Simulation summary

Si dangling bond back-bonded to three Si atoms near the HfO2/Si(001) interface, 0.7 Å into the Si from interface 2, the lower (001) face of Si against HfO2, total charge 0, reaction: Si-Cl + H2O → Si-OH + HCl by RPBE (remark: one path at one site in one model; an end point may not be fully relaxed; more than one step, with one saddle converged; not checked against measurements) → transition-state energy ETS referenced to the isolated neutral passivated dangling bond and H2O(g) 2.02 eV